Relaxed structures from a DFT study of S on Ge's site next to interstitial F in Ge (Fd-3m); at the measured lattice

They can include metastable forms, forms that only their symmetry keeps from distorting, and reference structures, such as a clean host or a free molecule. Many lattices were held, and may come from another functional. Learned potentials proposed many of the starting structures, and made any amorphous part.

A supercell with the defect (1 F, 63 Ge and 1 S atoms, charge +1), relaxed in r2SCAN:
65
Lattice="-11.3141 0.0001 0 -0.0001 11.3155 0 0 0 -11.3156" pbc="T T T"
Ge -10.579 0.735 -10.633
Ge -4.972 0.726 -10.613
Ge -7.799 3.515 -10.601
Ge -2.132 3.542 -10.598
Ge -10.588 6.343 -10.613
Ge -4.984 6.331 -10.619
Ge -7.773 9.184 -10.598
Ge -2.371 8.944 -10.358
F -3.466 7.85 -9.267
Ge -6.371 2.129 -9.194
Ge -0.731 2.115 -9.206
Ge -9.185 4.943 -9.194
Ge -3.543 4.939 -9.187
Ge -6.375 7.772 -9.187
Ge -9.2 10.585 -9.206
Ge -0.617 7.735 -9.149
Ge -3.58 10.699 -9.149
Ge -7.788 0.714 -7.792
Ge -2.117 0.726 -7.757
Ge -10.6 3.527 -7.792
Ge -4.951 3.528 -7.779
Ge -7.786 6.364 -7.779
Ge -10.588 9.198 -7.757
Ge -2.112 6.331 -7.745
Ge -4.984 9.203 -7.745
Ge -9.176 2.138 -6.385
Ge -3.536 2.13 -6.357
Ge -6.353 4.962 -6.376
Ge -9.184 7.779 -6.357
Ge -3.542 7.773 -6.353
Ge -0.712 10.604 -6.363
Ge -0.697 4.925 -6.34
Ge -6.39 10.619 -6.34
Ge -10.596 0.718 -4.985
Ge -7.765 3.55 -4.965
Ge -2.131 9.184 -4.956
Ge -4.938 0.714 -4.942
Ge -2.13 3.516 -4.93
Ge -10.6 6.376 -4.942
Ge -4.951 6.364 -4.944
Ge -7.798 9.186 -4.93
Ge -6.344 2.138 -3.552
Ge -9.176 4.971 -3.552
Ge -0.654 2.133 -3.548
Ge -3.536 4.944 -3.544
Ge -6.371 7.779 -3.544
Ge -0.73 7.792 -3.529
Ge -3.523 10.586 -3.529
Ge -9.181 10.661 -3.548
Ge -2.097 0.737 -2.151
Ge -10.577 9.218 -2.151
Ge -7.745 0.719 -2.133
Ge -4.938 3.527 -2.129
Ge -10.596 3.57 -2.134
Ge -2.117 6.343 -2.14
Ge -7.788 6.377 -2.129
Ge -4.971 9.198 -2.14
Ge -9.182 2.133 -0.76
Ge -3.58 7.735 -0.797
Ge -3.524 2.115 -0.683
Ge -6.39 4.924 -0.718
Ge -0.712 4.948 -0.702
Ge -9.199 7.791 -0.683
Ge -6.367 10.603 -0.703
S -0.682 10.634 -0.733

A supercell with the defect (1 F, 63 Ge and 1 S atoms, charge +1), relaxed in HSE06:
65
Lattice="-11.3141 0.0001 0 -0.0001 11.3155 0 0 0 -11.3156" pbc="T T T"
Ge -10.583 0.731 -10.634
Ge -4.97 0.726 -10.613
Ge -7.799 3.515 -10.602
Ge -2.129 3.543 -10.601
Ge -10.589 6.345 -10.613
Ge -4.983 6.332 -10.618
Ge -7.772 9.186 -10.601
Ge -2.378 8.937 -10.352
F -3.468 7.846 -9.264
Ge -6.369 2.13 -9.194
Ge -0.73 2.118 -9.206
Ge -9.184 4.945 -9.194
Ge -3.541 4.941 -9.189
Ge -6.374 7.774 -9.189
Ge -9.197 10.586 -9.206
Ge -0.618 7.734 -9.148
Ge -3.581 10.698 -9.148
Ge -7.786 0.714 -7.79
Ge -2.117 0.726 -7.76
Ge -10.6 3.528 -7.79
Ge -4.951 3.531 -7.779
Ge -7.784 6.364 -7.779
Ge -10.588 9.198 -7.76
Ge -2.113 6.332 -7.746
Ge -4.983 9.202 -7.747
Ge -9.178 2.136 -6.383
Ge -3.535 2.131 -6.359
Ge -6.356 4.959 -6.373
Ge -9.184 7.78 -6.359
Ge -3.54 7.775 -6.355
Ge -0.71 10.605 -6.367
Ge -0.699 4.926 -6.341
Ge -6.388 10.616 -6.341
Ge -10.598 0.716 -4.983
Ge -7.769 3.545 -4.96
Ge -2.129 9.187 -4.957
Ge -4.94 0.714 -4.943
Ge -2.129 3.516 -4.93
Ge -10.6 6.375 -4.943
Ge -4.951 6.364 -4.946
Ge -7.798 9.187 -4.93
Ge -6.346 2.136 -3.55
Ge -0.654 2.131 -3.546
Ge -3.535 4.946 -3.545
Ge -9.179 4.968 -3.55
Ge -6.369 7.78 -3.544
Ge -0.729 7.792 -3.532
Ge -3.524 10.586 -3.532
Ge -9.183 10.661 -3.546
Ge -7.747 0.716 -2.131
Ge -2.096 0.732 -2.146
Ge -4.94 3.528 -2.129
Ge -10.598 3.567 -2.131
Ge -2.117 6.345 -2.14
Ge -7.786 6.375 -2.129
Ge -10.582 9.22 -2.146
Ge -4.97 9.198 -2.14
Ge -9.183 2.131 -0.759
Ge -3.581 7.734 -0.797
Ge -3.524 2.118 -0.684
Ge -6.389 4.926 -0.716
Ge -0.71 4.952 -0.704
Ge -9.197 7.791 -0.684
Ge -6.363 10.605 -0.704
S -0.675 10.64 -0.74

A supercell with the defect (1 F, 63 Ge and 1 S atoms, charge +1), relaxed in PBEsol:
65
Lattice="-11.3141 0.0001 0 -0.0001 11.3155 0 0 0 -11.3156" pbc="T T T"
Ge -10.587 0.727 -10.632
Ge -4.973 0.725 -10.613
Ge -7.8 3.514 -10.602
Ge -2.132 3.54 -10.598
Ge -10.589 6.342 -10.613
Ge -4.977 6.338 -10.615
Ge -7.775 9.183 -10.598
Ge -2.349 8.966 -10.379
F -3.463 7.852 -9.266
Ge -6.369 2.131 -9.194
Ge -0.729 2.116 -9.203
Ge -9.184 4.946 -9.194
Ge -3.541 4.943 -9.189
Ge -0.616 7.74 -9.153
Ge -6.372 7.774 -9.189
Ge -9.198 10.586 -9.203
Ge -3.575 10.699 -9.153
Ge -7.786 0.716 -7.791
Ge -2.118 0.726 -7.757
Ge -10.599 3.528 -7.79
Ge -4.951 3.531 -7.779
Ge -2.117 6.338 -7.753
Ge -7.783 6.364 -7.779
Ge -10.588 9.198 -7.757
Ge -4.977 9.199 -7.753
Ge -9.178 2.136 -6.383
Ge -3.536 2.132 -6.359
Ge -6.356 4.959 -6.374
Ge -9.183 7.779 -6.359
Ge -3.54 7.775 -6.356
Ge -0.713 10.603 -6.364
Ge -0.699 4.929 -6.345
Ge -6.386 10.616 -6.345
Ge -10.599 0.716 -4.985
Ge -7.769 3.546 -4.96
Ge -2.131 9.184 -4.954
Ge -4.941 0.715 -4.945
Ge -2.129 3.516 -4.929
Ge -10.599 6.374 -4.945
Ge -4.951 6.364 -4.946
Ge -7.799 9.186 -4.929
Ge -6.346 2.136 -3.551
Ge -9.178 4.969 -3.551
Ge -0.653 2.129 -3.544
Ge -3.536 4.946 -3.544
Ge -6.368 7.779 -3.544
Ge -0.728 7.789 -3.531
Ge -3.526 10.588 -3.531
Ge -9.185 10.662 -3.544
Ge -7.746 0.716 -2.131
Ge -2.1 0.73 -2.144
Ge -4.94 3.528 -2.13
Ge -10.598 3.569 -2.131
Ge -2.117 6.344 -2.14
Ge -7.786 6.375 -2.13
Ge -10.584 9.215 -2.144
Ge -4.971 9.198 -2.14
Ge -9.186 2.129 -0.761
Ge -3.574 7.741 -0.796
Ge -3.527 2.117 -0.685
Ge -6.385 4.929 -0.715
Ge -0.713 4.948 -0.702
Ge -9.197 7.788 -0.685
Ge -6.366 10.603 -0.702
S -0.705 10.611 -0.711

A supercell with the defect (1 F, 63 Ge and 1 S atoms, charge +1), relaxed in RPBE:
65
Lattice="-11.3141 0.0001 0 -0.0001 11.3155 0 0 0 -11.3156" pbc="T T T"
Ge -10.587 0.727 -10.627
Ge -4.974 0.725 -10.614
Ge -7.804 3.511 -10.6
Ge -2.132 3.539 -10.598
Ge -10.589 6.341 -10.614
Ge -4.978 6.336 -10.622
Ge -7.775 9.183 -10.598
Ge -2.319 8.997 -10.41
F -3.456 7.86 -9.275
Ge -6.37 2.13 -9.192
Ge -0.729 2.117 -9.202
Ge -9.185 4.945 -9.192
Ge -3.541 4.943 -9.189
Ge -0.614 7.744 -9.158
Ge -6.371 7.774 -9.189
Ge -9.198 10.586 -9.202
Ge -3.571 10.701 -9.158
Ge -7.786 0.715 -7.789
Ge -2.117 0.727 -7.756
Ge -10.6 3.528 -7.789
Ge -4.95 3.532 -7.779
Ge -2.109 6.337 -7.751
Ge -7.783 6.364 -7.779
Ge -10.587 9.199 -7.756
Ge -4.978 9.206 -7.751
Ge -9.178 2.136 -6.382
Ge -3.538 2.13 -6.358
Ge -6.356 4.958 -6.373
Ge -9.184 7.777 -6.358
Ge -3.54 7.775 -6.356
Ge -0.714 10.601 -6.363
Ge -0.699 4.925 -6.34
Ge -6.39 10.617 -6.34
Ge -10.6 0.715 -4.986
Ge -7.769 3.545 -4.96
Ge -2.132 9.184 -4.954
Ge -4.942 0.714 -4.944
Ge -2.131 3.513 -4.926
Ge -10.6 6.373 -4.944
Ge -4.95 6.364 -4.947
Ge -7.802 9.184 -4.926
Ge -6.347 2.136 -3.55
Ge -0.652 2.127 -3.542
Ge -3.538 4.945 -3.543
Ge -9.179 4.968 -3.55
Ge -6.369 7.777 -3.543
Ge -0.728 7.787 -3.531
Ge -3.528 10.587 -3.531
Ge -9.188 10.663 -3.542
Ge -7.744 0.715 -2.13
Ge -2.104 0.729 -2.143
Ge -4.941 3.528 -2.129
Ge -10.599 3.57 -2.13
Ge -2.116 6.342 -2.14
Ge -7.786 6.374 -2.129
Ge -10.585 9.211 -2.143
Ge -4.973 9.199 -2.14
Ge -9.188 2.126 -0.762
Ge -3.57 7.745 -0.799
Ge -3.528 2.117 -0.684
Ge -6.39 4.925 -0.715
Ge -0.714 4.948 -0.7
Ge -9.197 7.787 -0.684
Ge -6.367 10.601 -0.7
S -0.71 10.606 -0.706
